Simulation summary

## monoclinic InCd2AgS4 (Cm)
r²SCAN+rVV10 results
calculated density: 4.85 g/cm^3
ΔE vs. competing phases: 27 meV atom⁻¹
cohesive energy: 3.23 eV atom⁻¹

## monoclinic RuNi3Ge4 (Pm)
r2SCAN results
calculated density: 8.62 g/cm^3
ΔE vs. competing phases: 18 meV atom⁻¹
cohesive energy: 4.74 eV atom⁻¹
Fermi-level density of states: 0.25 per eV per atom

## rhombohedral germanium selenide
r²SCAN+rVV10 results
calculated density: 5.49 g/cm^3
cohesive energy: 3.57 eV atom⁻¹
experiment: GeSe (Pnma): cohesive energy 642 kJ/mol (heats of formation); GeSe (orthorhombic, Pnma): density 5.6 g/cm³ (298 K)

## rhombohedral LuKO2 (R-3m)
r2SCAN results
calculated density: 6.72 g/cm^3
ΔE vs. competing phases: -166 meV atom⁻¹
cohesive energy: 5.73 eV atom⁻¹